* ordered Sc0.5Al0.5N (space group R3m): BEEF-vdW V/N 12.7 A^3/atom
* Mo3S3Se2Te (space group Cm), +1.5% biaxial strain in the (001) plane: rVV10 (remark: without LO-TO splitting) highest optical phonon frequency at Γ 392 cm-1
* Ga3BN2P2 (space group P3m1): r²SCAN+D3(BJ) mean density of states in a window of roughly ±0.2 eV centred on EF 0.046 states/eV per atom
* TaNi2Al (space group Fm-3m): DFT-r2SCAN (remark: without LO-TO splitting) highest optical phonon frequency at Γ 307 cm-1